## Cd2 Hg1 S3 (space group P6₃mc)
Stillinger-Weber (force field) results
frequency of the lowest Γ-point optical mode (negative values denote imaginary frequencies): 34.68 cm-1

## SrAuSF (space group P4/nmm)
optB88-vdW results
hole effective mass (harmonic mean over directions): 0.661 mₑ

## Ag2 Ge1 Mo1 N4 (space group I4̄)
DFT (PBEsol) results
remark: doubtful: the gap is so narrow that the bands may be inverted
hole effective mass (harmonic mean over directions): 1.048 mₑ

## TlInSe2O6F2 (space group Pm)
N12 results
electron effective mass m*: 0.64 mₑ

## NbAgCo4 (space group F-43m)
optPBE-vdW results
remark: doubtful
total magnetic moment per atom: 0.6 μ_B/atom

## Ca1 Ga1 Pt2 Sr1 (space group C2)
r²SCAN+SOC results
volume: 22 A^3/atom

## Nb3 S8 Ta1 (space group R3m)
rVV10 results
frequency of the lowest Γ-point optical mode (negative values denote imaginary frequencies): 94.52 cm-1

## As4 Mg3 Mo1 (space group Pmn2₁)
PET-OMAD-S (machine-learned potential) results
ΔEf: -0.1 eV atom⁻¹

## Ta2GeSi3 (space group P4/nmm)
r²SCAN+D3(BJ)-ATM+SOC results
volume: 15 A^3/atom

## Br6 Mg1 Th1 (space group C2/m)
rVV10 results
electron effective mass m*: 1.41 mₑ

## Mo1 Ta4 W5 (space group P4/mmm)
HSE06 hybrid DFT results
c33: 426.2 GPa
c44: 80.53 GPa
νH: 0.358
longitudinal sound speed in the polycrystalline material: 4.705 km/s
polycrystalline shear wave velocity: 2.211 km/s
elastic Debye temperature θD: 291.0 K

## Cd3 Se1 Te4 Zn2 (space group I4̄m2)
HSE06 hybrid DFT results
theoretical lowest direct bandgap: 1.615 eV